DFT results

[r2SCAN+D4] kermesite (Sb2OS2) [P-1]: ρ_calc = 4.78 g/cm³, energy relative to the most stable decomposition products = -6 meV atom⁻¹ [measured: density 4.68 g/cm³ (kermesite)]
[r2SCAN meta-GGA] Co3Fe13 [P4/mmm]: average vacancy-set energy = 1.83 eV
[r2SCAN meta-GGA] L10 PtCo: ρ_calc = 15.79 g/cm³, energy relative to the most stable decomposition products = 3 meV atom⁻¹, atomization energy per atom = 5.34 eV/atom, DOS at E_F = 0.70 per eV per atom [measured: PtCo (phase not stated): density 15.7 g/cm³ (X-ray density)]
[r2SCAN+rVV10] C4N5S3 [P2_1/c] (remark: no self-trapped carrier was found): self-trapped hole (STH) binding energy = 0.00 eV
[r2SCAN+rVV10] Fe2Ba3O6 [I4/mmm]: ρ_calc = 6.10 g/cm³, energy relative to the most stable decomposition products = -18 meV atom⁻¹, atomization energy per atom = 5.55 eV/atom
[the study of adsorption in BEEF-vdW (on RPBE's structures)] Al3Pu2Si4 [Cmce], (101) surface: σ_BEEF-vdW(ΔE_ads(H)) = 0.12 eV, σ_BEEF-vdW(ΔE_ads(S)) = 0.14 eV, BEEF-vdW error estimate for the adsorption energy of hydrogen relative to that of sulfur = 0.10 eV
[RPBE] CuLaSi [P6_3/mmc], (10-12) surface: energy of adsorption of OH (GGA-RPBE) = -1.57 eV, ΔE_Cl (RPBE) = -2.29 eV, ΔE_Cl* − ΔE_OH* from RPBE = -0.716 eV
[r2SCAN meta-GGA] Ni2CaSi2 [I4/mmm], (103) surface, treated as non-magnetic: workfunction = 3.8 eV